Q: What does r2SCAN+SOC give for cubic LaYOs4 [F-43m]?
A: The DOS within ~0.4 eV of EF is 0.980 states/eV per atom.

Q: What does HSEsol give for NaCl-type manganese mononitride?
A: The M_tot per cell is 63.18 μ_B and the maximum spin magnetic moment on a single atom is 3.761 μ_B.
Experiment gives MnN (θ, tetragonally distorted rocksalt, I4/mmm) an ordered moment of 3.3 μB (for Mn, 298 K, neutron powder diffraction).